Compound	Space group	Method	Result
ordered GaSe0.5S0.5	R3m, #160	hybrid DFT (HSE06)	calculated least direct gap 2.36 eV; calculated band gap with spin-orbit coupling 2.31 eV
ScZr5ZnSb	Pmm2, #25	r2SCAN+rVV10	volume 21.3 Å³/atom